At the r2SCAN+rVV10 level, triclinic ordered Zr0.75Ti0.25O2 (P1, no. 1) shows a shear modulus of 80 GPa and a Young's modulus of 213 GPa.
According to DFT (r2SCAN), orthorhombic bismuth metasilicate (Bi2SiO5) (Cmc21, no. 36) has an energy of the cheapest swap of two unlike atoms of 2.32 eV.
According to r2SCAN with independent particles and HSE06's gap, where absorption reaches 1 per μm, monoclinic Mn3Ge5Br16 (Cm, no. 8) (gap: HSE06, wavelength: 589, thickness: 500) (remark: by direct transitions alone, 0.20 eV above the indirect gap) has a photon energy at which absorption reaches 1 per μm of 3.82 eV.
At the r2SCAN+U level, triclinic PbNi8Co3P8O32 (P1, no. 1) (remark: the magnetic order is undecided) shows a largest atomic moment of 2.62 μB, a magnetisation of 0.10 T and a lead of parallel spins over the best other order of -5 meV per magnetic atom.
According to r2SCAN+rVV10, Hg2BeTe3 (Imm2) has a net magnetic moment of 0.0 μB/atom.
According to hybrid DFT (HSE06), a neutral O vacancy in Ag2MgSiO4 (Pc) (O-rich) has a formation energy of 4.2 eV.
According to DFT (r2SCAN), NaMn2N3 (Cmc21) has a volume of 12 Å³/atom.
At the DFT (r2SCAN) level, the (0001) surface of Sc2Fe3Al (P63/mmc) (remark: on (0001), O next to Sc, H to Fe and Sc) shows a barrier to splitting adsorbed H2O in r2SCAN of 0.35 eV and a transition-state energy for splitting H2O in r2SCAN of -0.673 eV.
At the DFT (r2SCAN) level, monoclinic Ni3ZrP2 (C2/m, no. 12) shows a net magnetic moment of 0.0 μB/atom.
According to r2SCAN+rVV10, PdGeS (Pca21) has a calculated least direct gap of 0.76 eV.
At the r2SCAN+rVV10 level, a (100)-oriented surface of tetragonal ZnCd2Hg2Se5 (I-4m2, no. 119) shows a surface energy of 0.4 J/m2.
At the RPBE level, the (10-2) surface of FeCo6Ga3 (P21/m) (slab: large) shows an adsorption energy of N by RPBE of -0.64 eV, an adsorption energy of O by RPBE of -0.01 eV and an adsorption energy of N less that of O by RPBE of -0.63 eV.